First-principles data

When trigonal Ti4Sb2AsP (No. 164) is calculated with r²SCAN, the ρλ figure of merit along the worst transport axis is 55.6 ×10⁻¹⁶ Ω m². We ran r²SCAN on tetragonal Sc2ZnGa9 (No. 123) and found that its ρλ figure of merit along the worst transport axis is 12.1 ×10⁻¹⁶ Ω m². We ran r²SCAN on HfRhIn (P-62m) and found that its ρλ figure of merit along the worst transport axis is 44.7 ×10⁻¹⁶ Ω m² and its charge-current spin polarization P_j is 27 %. When tetragonal ScTiRh4Al2 (No. 123) is calculated with r²SCAN, the ρλ figure of merit along the worst transport axis is 16.0 ×10⁻¹⁶ Ω m². When hexagonal CaLaGe (No. 189) is calculated with r²SCAN, the ρλ figure of merit along the worst transport axis is 168 ×10⁻¹⁶ Ω m² and the charge-current spin polarization P_j is 78 %. We ran r²SCAN on FeNi4Ir2 (C2/m) and found that its ρλ figure of merit along the worst transport axis is 13.1 ×10⁻¹⁶ Ω m² and its charge-current spin polarization P_j is 6 %. We ran r²SCAN on tetragonal Sc5MgPd4 (No. 123) and found that its ρλ figure of merit along the worst transport axis is 12.1 ×10⁻¹⁶ Ω m². We ran r²SCAN on orthorhombic Mg3Zn3Ga8 (No. 71) and found that its ρλ figure of merit along the worst transport axis is 13.9 ×10⁻¹⁶ Ω m². We ran r²SCAN on Ca3RhSn (Fmmm) and found that its ρλ figure of merit along the worst transport axis is 47.4 ×10⁻¹⁶ Ω m². We ran r²SCAN on tetragonal La2AgO2 (No. 139) and found that its ρλ figure of merit along the worst transport axis is 935 ×10⁻¹⁶ Ω m². We ran r²SCAN on Pd8ZnSe2 (Cm) and found that its ρλ figure of merit along the worst transport axis is 28.0 ×10⁻¹⁶ Ω m². We ran r²SCAN on Co5Ir2 (C2/m) and found that its ρλ figure of merit along the worst transport axis is 9.10 ×10⁻¹⁶ Ω m² and its charge-current spin polarization P_j is 1 %. When orthorhombic Sr4AgZn3 (No. 25) is calculated with r²SCAN, the ρλ figure of merit along the worst transport axis is 39.3 ×10⁻¹⁶ Ω m². When hexagonal Sc3Pd2Ga3 (No. 189) is calculated with r²SCAN, the ρλ figure of merit along the worst transport axis is 26.3 ×10⁻¹⁶ Ω m². When monoclinic Nb2Mo8Ga (No. 12) is calculated with r²SCAN, the ρλ figure of merit along the worst transport axis is 18.9 ×10⁻¹⁶ Ω m². When tetragonal La2Au3Zn4In (No. 115) is calculated with r²SCAN, the ρλ figure of merit along the worst transport axis is 29.7 ×10⁻¹⁶ Ω m².